Calculated properties

Crystal & Symmetry & Case & Functional & Result \\
\hline
Zn2SnMgO4 & #156 & - & MACE-MPA-0 (machine-learned potential) & volume 13.8 Å3/atom \\
SnLa2TiO6 & R-3 & - & DFT (PBE) & calculated direct gap E_g,dir 1.405 eV \\
ordered TlCl0.5I0.5 & - & two-dimensional (2D) nanosheet, isotropic in-plane strain of +1.5% & HSE06@PBE & calculated VBM–CBM gap 2.95 eV \\
β-NaFeO2-type magnesium silicon nitride & - & -1% (010) biaxial strain & DFT (PBEsol) & longest Mg–X distance (X = first-shell neighbor) 2.113 Å; out-of-plane strain ε_⊥ for the (010) orientation 0.906 % \\